First-principles data

- YCo2/β-Ga2O3 (001) contact: r²SCAN with HSE06 band edges (remark: this method failed its lab check) electron barrier -0.09 eV, hole barrier 4.28 eV
- As in place of Ge or Si at the interface of Ti5Si3(0001) on Si0.5Ge0.5(111), 1.88×10¹⁴ per cm²: HSE06 (remark: another sort of site lies lower; an idealized interface; the same calculation in r2SCAN failed its lab check) electron barrier 0.60 eV, hole barrier 0.32 eV
- cubic MgAu (100)/orthorhombic Te2SO7 (010): r²SCAN+rVV10 with HSE06 band edges (remark: this method failed a lab check: a barrier's change between two metals on one substrate) electron barrier 2.16 eV, hole barrier 2.67 eV
- Ni3B/c-BN (001) contact: r²SCAN with HSE06 band edges (remark: this method failed its lab check) electron barrier 2.78 eV, hole barrier 3.00 eV
- YTe on diamond(001): r²SCAN with HSE06 band edges (remark: this method failed its lab check) electron barrier 4.10 eV, hole barrier 1.20 eV
- R32 Ni3Se2(10-11) on Pnma YF3(010): r²SCAN+rVV10 with HSE06 band edges (remark: this method failed a lab check: a barrier's change between two metals on one substrate) electron barrier 3.69 eV, hole barrier 6.63 eV
- SnS2 monolayer supported on Sn (100): r²SCAN+rVV10 with HSE06 band edges (remark: this method failed a lab check: a barrier's change between two contacts, against spectra) electron barrier 0.213 eV, hole barrier 2.251 eV
- ErAs/InGaAs2 (001) contact: r²SCAN with HSE06 band edges (remark: this method failed a lab check: a barrier's change between two contacts on one III–V crystal; this method failed a lab check: a barrier's change between two nitrides or other such compounds on Si or Ge; 4f levels left out) electron barrier 0.13 eV, hole barrier 0.38 eV